First-principles data

Within r2SCAN+U+rVV10, the silver manganese chloride AgMnCl5 [Cc, monoclinic] is found to have a mean net atomic charge of Ag from Bader analysis of 0.85 e, a mean net atomic charge of Mn from Bader analysis of 1.59 e and a mean net atomic charge of Cl from Bader analysis of -0.49 e.
Ba4GeSb [C2/c, monoclinic] was studied in DFT (r2SCAN), where its mean net atomic charge of Ba from Bader analysis equals 0.98 e, its mean net atomic charge of Ge from Bader analysis equals -1.94 e and its mean net atomic charge of Sb from Bader analysis equals -2.00 e.
Within DFT (r2SCAN), Li6BrCl5 [C2/m, monoclinic] is found to have a mean net atomic charge of Li from Bader analysis of 0.91 e, a mean net atomic charge of Br from Bader analysis of -0.89 e and a mean net atomic charge of Cl from Bader analysis of -0.92 e.
Within DFT (r2SCAN), the Ir-Cr-Al compound Ir2CrAl [I4/mmm, tetragonal] is found to have a mean net atomic charge of Ir from Bader analysis of -1.62 e, a mean net atomic charge of Cr from Bader analysis of 1.08 e and a mean net atomic charge of Al from Bader analysis of 2.17 e.
Rb2LiVBr6 [C2/m] was studied in r2SCAN+U+rVV10, where its mean net atomic charge of Rb from Bader analysis equals 0.87 e, its mean net atomic charge of Li from Bader analysis equals 0.90 e, its mean net atomic charge of V from Bader analysis equals 1.63 e and its mean net atomic charge of Br from Bader analysis equals -0.71 e.
TlCdMoF7 [Cmcm] was studied in r2SCAN+U, where its mean net atomic charge of Tl from Bader analysis equals 0.93 e, its mean net atomic charge of Cd from Bader analysis equals 1.57 e, its mean net atomic charge of Mo from Bader analysis equals 2.63 e and its mean net atomic charge of F from Bader analysis equals -0.73 e.
Within r2SCAN+rVV10, La4SiAs2 [I-42d] is found to have a mean net atomic charge of La from Bader analysis of 1.36 e, a mean net atomic charge of Si from Bader analysis of -1.90 e and a mean net atomic charge of As from Bader analysis of -1.76 e.
Within DFT (r2SCAN), Sc8Ge3BiTe4 [R-3m, rhombohedral] is found to have a mean net atomic charge of Sc from Bader analysis of 1.59 e, a mean net atomic charge of Ge from Bader analysis of -1.95 e, a mean net atomic charge of Bi from Bader analysis of -1.55 e and a mean net atomic charge of Te from Bader analysis of -1.33 e.
Within DFT (r2SCAN), the Mg-In compound Mg2In5 [I4/mmm, tetragonal] is found to have a mean net atomic charge of Mg from Bader analysis of 1.48 e and a mean net atomic charge of In from Bader analysis of -0.59 e.
Within DFT (r2SCAN), the Mn-Co-Ga compound Mn9Co4Ga11 [Cm, monoclinic] is found to have a mean net atomic charge of Mn from Bader analysis of 0.40 e, a mean net atomic charge of Co from Bader analysis of -0.47 e and a mean net atomic charge of Ga from Bader analysis of -0.16 e.
Within DFT (r2SCAN), the Sr-La-In compound SrLaIn [P63/mmc, hexagonal] is found to have a mean net atomic charge of Sr from Bader analysis of 1.14 e, a mean net atomic charge of La from Bader analysis of 1.04 e and a mean net atomic charge of In from Bader analysis of -2.18 e.
the zirconium iron silicide ZrFe2Si2 [I4/mmm, tetragonal] was studied in DFT (r2SCAN), where its mean net atomic charge of Zr from Bader analysis equals 1.58 e, its mean net atomic charge of Fe from Bader analysis equals 0.05 e and its mean net atomic charge of Si from Bader analysis equals -0.84 e.
the Sc-Co-Ga compound Sc4Co3Ga16 [P4/mmm, tetragonal] was studied in DFT (r2SCAN), where its mean net atomic charge of Sc from Bader analysis equals 1.47 e, its mean net atomic charge of Co from Bader analysis equals -0.59 e and its mean net atomic charge of Ga from Bader analysis equals -0.26 e.
the scandium magnesium oxide Sc3MgO [Cm, monoclinic] was studied in DFT (r2SCAN), where its mean net atomic charge of Sc from Bader analysis equals 0.70 e, its mean net atomic charge of Mg from Bader analysis equals -0.26 e and its mean net atomic charge of O from Bader analysis equals -1.62 e.
the thallium magnesium tin chloride Tl3Mg2SnCl9 [P-3m1, trigonal] was studied in r2SCAN+rVV10, where its mean net atomic charge of Tl from Bader analysis equals 0.81 e, its mean net atomic charge of Mg from Bader analysis equals 1.74 e, its mean net atomic charge of Sn from Bader analysis equals 1.39 e and its mean net atomic charge of Cl from Bader analysis equals -0.81 e.
the magnesium bismuth antimonide Mg14BiSb [P-6m2, hexagonal] was studied in DFT (r2SCAN), where its mean net atomic charge of Bi from Bader analysis equals -2.65 e and its mean net atomic charge of Sb from Bader analysis equals -2.76 e.
the nickel boride Ni2B [Pnma, orthorhombic] was studied in DFT (r2SCAN), where its mean net atomic charge of Ni from Bader analysis equals 0.11 e and its mean net atomic charge of B from Bader analysis equals -0.22 e.
the strontium manganese zirconium sulfide Sr2MnZrS5 [Cmc21, orthorhombic] was studied in DFT (r2SCAN), where its mean net atomic charge of Sr from Bader analysis equals 1.55 e, its mean net atomic charge of Mn from Bader analysis equals 1.18 e, its mean net atomic charge of Zr from Bader analysis equals 2.21 e and its mean net atomic charge of S from Bader analysis equals -1.30 e.
Within DFT (r2SCAN), KAm(NH2)4 [C2/c, monoclinic] is found to have a mean net atomic charge of K from Bader analysis of 0.84 e, a mean net atomic charge of Am from Bader analysis of 2.02 e, a mean net atomic charge of N from Bader analysis of -1.35 e and a mean net atomic charge of H from Bader analysis of 0.32 e.
Within DFT (r2SCAN), the Nb-Pt-Al compound NbPt8Al2 [C2/m, monoclinic] is found to have a mean net atomic charge of Nb from Bader analysis of 1.73 e, a mean net atomic charge of Pt from Bader analysis of -0.77 e and a mean net atomic charge of Al from Bader analysis of 2.21 e.
the Sr-Rh-Cu compound Sr3Rh4Cu2 [C2/m, monoclinic] was studied in DFT (r2SCAN), where its mean net atomic charge of Sr from Bader analysis equals 1.32 e, its mean net atomic charge of Rh from Bader analysis equals -0.85 e and its mean net atomic charge of Cu from Bader analysis equals -0.26 e.
the Nb-V-Ir compound NbV4Ir5 [P4/mmm, tetragonal] was studied in DFT (r2SCAN), where its mean net atomic charge of Nb from Bader analysis equals 1.14 e, its mean net atomic charge of V from Bader analysis equals 1.23 e and its mean net atomic charge of Ir from Bader analysis equals -1.21 e.
Fe2AlSi [P4/mmm] was studied in DFT (r2SCAN), where its mean net atomic charge of Fe from Bader analysis equals -1.20 e, its mean net atomic charge of Al from Bader analysis equals 2.07 e and its mean net atomic charge of Si from Bader analysis equals 0.34 e.
Within DFT (r2SCAN), Ca5Rh2 [C2/m] is found to have a mean net atomic charge of Ca from Bader analysis of 0.96 e and a mean net atomic charge of Rh from Bader analysis of -2.41 e.